Simulation summary

Compound; Space group; Theory; Theoretical band-gap energy [eV]
C7H9N; C2/c, #15; HSE06 hybrid DFT; 4.72
Mo2Nb6Ti; C2/m, #12; r2SCAN meta-GGA; 0.00